First-principles data

Within r²SCAN, nickel impurity at the CSL Σ3 (112)[1-10] symmetric tilt boundary in face-centred cubic copper (solute on the most highly compressed Cu site, 0.63 nm² of boundary per solute atom) (remark: this method missed its lab check) is found to have an E_seg vs. substitutional solute in bulk Cu (E_seg < 0: segregation favored) of 0.00 eV.